First-principles data

1. Sc6As2S [#12]: r²SCAN stiffness coefficient c46 -7.7 GPa
2. Cu2Ni [#12]: r²SCAN stiffness coefficient c11 280 GPa, stiffness coefficient c12 117 GPa, stiffness coefficient c13 140 GPa, stiffness coefficient c22 282 GPa, stiffness coefficient c23 147 GPa, stiffness coefficient c33 259 GPa
3. Sc6As3PS2 [#12]: r²SCAN stiffness coefficient c46 -8.7 GPa
4. Zr2TiSe6 [C2/m]: r2SCAN+rVV10 stiffness coefficient c46 16.3 GPa
5. FeMgBi2O6 [#146]: r2SCAN+U stiffness coefficient c11 232 GPa, stiffness coefficient c12 115 GPa, stiffness coefficient c13 61.0 GPa, stiffness coefficient c33 154 GPa, stiffness coefficient c44 58.9 GPa, stiffness coefficient c14 7.1 GPa
6. Ga8Pd4Sr [#139]: r²SCAN stiffness coefficient c11 179 GPa, stiffness coefficient c12 71.4 GPa, stiffness coefficient c13 62.2 GPa, stiffness coefficient c33 171 GPa, stiffness coefficient c44 40.9 GPa, stiffness coefficient c66 40.4 GPa
7. Sn2Pt9Sc [#123]: r²SCAN stiffness coefficient c11 301 GPa, stiffness coefficient c12 182 GPa, stiffness coefficient c13 180 GPa, stiffness coefficient c33 297 GPa, stiffness coefficient c44 85.5 GPa, stiffness coefficient c66 94.8 GPa
8. Mg2B25 [P-4n2]: r²SCAN stiffness coefficient c11 491 GPa, stiffness coefficient c12 78.5 GPa, stiffness coefficient c13 49.2 GPa, stiffness coefficient c33 501 GPa, stiffness coefficient c44 174 GPa, stiffness coefficient c66 204 GPa